Within r²SCAN shifted to the HSE06 gap, AcFrO₂ [No. 194] is found to have an ordinary refractive index at 589 nm of 2.00 and a refractive index along the c axis at 589 nm of 1.96. NpInPbCl₆ [No. 163] was studied in r²SCAN+rVV10 shifted to the HSE06 gap, where its ordinary refractive index at 589 nm equals 1.93 and its refractive index along the c axis at 589 nm equals 1.85. LiV3O8 [P21/m] was studied in r²SCAN shifted to the HSE06 gap, where its refractive index along the a axis at 589 nm equals 2.24, its refractive index n_b at 589 nm equals 2.46 and its refractive index at 589 nm normal to the ab plane equals 2.58. RhLaNaH₅ [No. 129] was studied in r²SCAN shifted to the HSE06 gap, where its ordinary refractive index at 589 nm equals 2.17 and its refractive index along the c axis at 589 nm equals 2.51.